compound	space group	case	theory	largest local spin magnetic moment μ_spin [Bohr magnetons]
BaRuV2O8(10-10) slab	P-3m1, #164	slab thickness = 9.5 Å	HSE06	0.591